At the HSE06 ΔSCF on r2SCAN+rVV10 geometries level, a surface F atom (bonded to Hf; 1.8 Å below the adsorbate-free surface's top heavy atom) beside intact adsorbed Mo(CO)6 on F/a-HfO2 at 6.7 F atoms nm⁻² (coverage = 0.84/nm2) (remark: its lab check passed, but had no case like this; one small patch, and a learned potential made the glass; the surface is metastable, as it has a lower form) shows a binding energy Eb of the fluorine 1s level with respect to the vacuum level of the surface without adsorbates (calibrated to one measured line) of 690.26 eV.